First-principles data

Within LAK on r2SCAN geometries, an O atom (bonded to 1 In and 2 Zn; 3.27 Å from the defect) at an O vacancy holding one H (charge +1; as H on metal; the missing O was bonded to 2 In and 1 Ga; nearest metals Ga at 1.9 Å, In at 2.4 Å, In at 2.9 Å, Zn at 3.3 Å and Zn at 4.0 Å) in amorphous InGaZnO4 of low density (4.75 g/cm³) (remark: such values missed their lab check; a learned potential made the glass) is found to have an oxygen-17 quadrupolar coupling C_Q of 5.33 MHz. An O atom (bonded to 3 In and 1 Ga at 2.14 to 2.25 Å) in amorphous In-Ga-O with In:Ga = 1:1 (quenched structure 3, no defects) was studied in r2SCAN with semicore states (remark: such values missed their lab check; a learned potential made the glass), where its oxygen-17 quadrupolar coupling C_Q equals 1.86 MHz. Within HSE06 on r2SCAN geometries, an O atom (bonded to 2 Ga and 1 Zn at 1.88 to 2.07 Å) in amorphous In-Ga-Zn oxide (In:Ga:Zn = 3:1:2) (defect-free, quenched sample 4) (remark: such values missed their lab check; a learned potential made the glass) is found to have an oxygen-17 quadrupolar coupling C_Q of 4.22 MHz. An O atom (bonded to 4 Ga; 3.17 Å from the defect) at an O vacancy holding one H (charge -1; as H on metal; the missing O was bonded to 3 Ga; nearest metals Ga at 1.7 Å, Ga at 1.9 Å, Ga at 2.3 Å, Ga at 3.4 Å and Ga at 3.6 Å) in Ga$_2$O$_3$ (amorphous) was studied in r2SCAN meta-GGA (remark: such values missed their lab check; a learned potential made the glass; metals trap two of the electrons, and in HSE06 such forms are almost never as stable as charge +1), where its oxygen-17 quadrupolar coupling C_Q equals 1.78 MHz and its EFG tensor asymmetry equals 0.53.